First-principles data

DFT (r2SCAN) predicts that a molybdenum substitutional (MoGe) in alpha-Ge (remark: the spin is unsure) has a number of unpaired electrons per defect of charge 0 of 2 and a Mo local moment for q = 0 (PAW sphere) of 1.77 Bohr magnetons. ωB97M-V//ωB97X-D3(BJ) gives the gas-phase ligand exchange Al(N(CH3)2)3 + Al(CH3)3 → Al(N(CH3)2)2(CH3) + Al(N(CH3)2)(CH3)2 (remark: not checked against measurements) an enthalpy of reaction at 298 K of -18.4 kJ mol⁻¹, a Gibbs free energy of the products relative to the reactants at 100 °C and 1 bar of -25.3 kJ mol⁻¹, a Gibbs free energy of the products relative to the reactants at 200 °C and 1 bar of -27.4 kJ mol⁻¹, a Gibbs free energy of the products relative to the reactants at 300 °C and 1 bar of -29.6 kJ mol⁻¹ and a Gibbs free energy of the products relative to the reactants at 400 °C and 1 bar of -31.8 kJ mol⁻¹. hybrid DFT (HSE06) gives oxygen-site boron (BO) in tetragonal rutile SnO₂ (remark: an unsure finite-size correction; the host's gap may be too narrow) a trap level E_t − E_v (+3/+5) of 1.57 eV and a trap depth E_c − E_t (+3/+5) of 1.29 eV. rev-vdW-DF2 gives Cu(CF3C(O)CC(CF3)O) adsorbed on Al-terminated θ-CuAl2(001) a minimum Cu(ads)-Cu(surf) bond distance of 2.42 Å, a shortest Cu-Al distance (adsorbate Cu, surface Al) of 2.49 Å, a shortest O-Al distance (adsorbate O, surface Al) of 1.79 Å, a shortest C-Al distance (adsorbate C, surface Al) of 2.01 Å, a r(Cu–C) within the adsorbate of 2.06 Å and a maximum O–C bond distance in the adsorbate of 1.54 Å. DFT (PBEsol) gives the band of the Si-H stretch of SiH3 bonded to O (the lower in wavenumber of 2 such; one mode per cell) at the reacting site before the step O-SiH3* + H2O → O-SiH2(OH)* + H2 (earlier: SiH3(NiPr2) binds at O-H and loses NiPr2 as HNiPr2) on α-cristobalite SiO2(101) with 4.9 single silanols per nm² (1.6 nm² cell) (remark: not checked against measurements) an out-of-plane IR intensity per cell of 1.0 km/mol. ωB97X-D3(BJ) predicts that gaseous IrO2H2 (name: dihydridodioxoiridium) has an Ir Hirshfeld charge of 0.50 e, a net charge on each O atom from Hirshfeld population analysis of -0.28 e, a net charge on each H atom from Hirshfeld population analysis of 0.02 e, a Hirshfeld atomic spin population of iridium of 0.40, a per-atom O Hirshfeld spin population of 0.32 and a per-atom H Hirshfeld spin population of -0.02. one-shot HSE06 on r2SCAN+rVV10 orbitals and geometries gives an isolated slab with 8 metal-atom layers built from bulk P21/c Hf₀.₅Zr₀.₅O₂ in the (-101) orientation (alternating Hf and Zr planes, 1 H₂O adsorbed per 35 Å² cell on each surface) (remark: not checked against measurements; sensitive to the arrangement of H) a shift in bulk-based ionization potential from the bare-slab value (averaged over both surfaces) of 0.26 eV. r2SCAN+rVV10 predicts that the etch step (*Si)(*SiF)SiF2 + H(g) → (*Si)SiHF2 + *SiF• (H• breaking the Si-Si chain bond; once the site has reacted with 1 F2) on Si(110), with one F on each top Si atom (1.25 nm² cell) (remark: not checked against measurements) has a ΔE (separated reactants → product) of -1.31 eV.